Simulation summary

With r2SCAN+rVV10, we obtain for monoclinic ordered Y₃SbTe₀.₅Se₁.₅ in No. 12 a permittivity at 633 nm (ε1) of 2.1 and a permittivity at 633 nm (ε2) of 4.6. With DFT (r2SCAN), we obtain for tetragonal Ba₂In₇Sn in No. 115 a permittivity at 633 nm (ε1) of -2.7 and a permittivity at 633 nm (ε2) of 25. With DFT (r2SCAN), we obtain for tetragonal MnZnZr₂ in No. 123 a permittivity at 633 nm (ε1) of -0.05 and a permittivity at 633 nm (ε2) of 18. Calculations on orthorhombic CuPSe in No. 62 with DFT (r2SCAN) yield a permittivity at 633 nm (ε1) of 11 and a permittivity at 633 nm (ε2) of 6.3. With DFT (r2SCAN), we obtain for tetragonal CaPd₂Zn₉ in No. 141 a permittivity at 633 nm (ε1) of -16 and a permittivity at 633 nm (ε2) of 18. With DFT (r2SCAN), we obtain for cubic BiMg₇ in No. 225 a permittivity at 633 nm (ε1) of -22 and a permittivity at 633 nm (ε2) of 28. With DFT (r2SCAN), we obtain for tetragonal AsCaRh in No. 139 a permittivity at 633 nm (ε1) of 2.1 and a permittivity at 633 nm (ε2) of 11. Calculations on Na4CdTl3 in P-4m2 with DFT (r2SCAN) yield a permittivity at 633 nm (ε1) of -11 and a permittivity at 633 nm (ε2) of 29.